r2SCAN+rVV10 run on CuO7Sc4 (C2/m) finished: density of states within about 0.4 eV of the Fermi energy = 0.067 states/eV per atom
r2SCAN+SOC run on Pd5Ti3 (P4/mmm), at 10 GPa finished: calculated band-gap energy = 0.00 eV